MgZrNi3ZnSb3 (Cm)
functional: r²SCAN+rVV10
average vacancy-set energy: 1.60 eV

BaCu₄Al (Cmmm, no. 65)
functional: r2SCAN meta-GGA
B_0: 76 GPa

Be₂₄C₉N₄ (P3̄m1, no. 164)
functional: r2SCAN meta-GGA
average volume per atom: 6.8 Å^3/atom

GeS (Pmmn, no. 59)
functional: r²SCAN+rVV10
modulus of elasticity in shear: 14 GPa
tensile modulus: 34 GPa

ZnAl2Te4 (I-42m), carriers: holes
functional: HSE06 hybrid DFT
hole mass m_h along the lowest-mass direction with the HSE06 hybrid functional: 0.48 m0
maximum effective mass of holes over all directions with the HSE06 hybrid functional: 0.71 m0
assured hole density-of-states effective mass (HSE06): 0.46 m0
HSE06 hole complexity factor: 0.8
assured p-type complexity factor at the HSE06 level: 0.8
smallest HSE06-calculated vertical energy distance from the hole band to the next band near the VB edge: 0.09 eV

RbAu (Cmcm, no. 63)
functional: optB86b-vdW
calculated density: 6.69 g cm⁻³
energy above the convex hull of competing phases: -4 meV atom⁻¹
measured: RbAu (CsCl type, Pm-3m): density = 6.78 g/cm³

SrCuSF (P4/nmm)
functional: r2SCAN meta-GGA
net magnetization: 0.00 μB per atom

Sr2PrSbO6 (P21/c)
functional: r2SCAN meta-GGA
B_0: 134 GPa

Zr₉S₂ (213) (I4₁/amd, no. 141)
functional: r2SCAN meta-GGA
surface formation energy: 1.70 J/m2

CdZnSn₂O₆ (R3, no. 146)
functional: HSE06 hybrid DFT
computed E_g^dir: 2.73 eV
computed E_g (with SOC): 2.72 eV

Ta₃AuAl₂C (Fd3̄m, no. 227)
functional: r2SCAN meta-GGA
modulus of elasticity in shear: 124 GPa
tensile modulus: 311 GPa

K₂Sr₂Mg₅Ti₂Sb₆TeO₃₀ (R3, no. 146)
functional: r²SCAN+rVV10
net magnetization: 0.00 μB per atom

NiPt₆Zn₂ (310) (C2/m, no. 12), slab: large
functional: r2SCAN meta-GGA
ΔE_H* (r2SCAN): -0.61 eV
ΔE_O* (r2SCAN): 0.78 eV
r²SCAN adsorption energy difference ΔE_H* − ΔE_O*: -1.38 eV

Ti₄V₂O₉ (P3̄c1, no. 165)
functional: HSE06 hybrid DFT
computed electronic band gap: 1.27 eV

Ta₃Co₄Zn (R3̄m, no. 166)
functional: r2SCAN meta-GGA
modulus of elasticity in shear: 92 GPa
tensile modulus: 241 GPa

ZnGaAlGeP₄ (I4̄, no. 82), Si dopant on a P site (SiP)
functional: the study of a defect (r²SCAN+rVV10, against HSE06's band edges, with one trapped carrier's self-interaction removed)
E_form (mid-gap Fermi level, growth conditions favoring the defect): 1.68 eV
acceptor PL peak energy: 1.22 eV
classical barrier for nonradiative carrier capture: 1.43 eV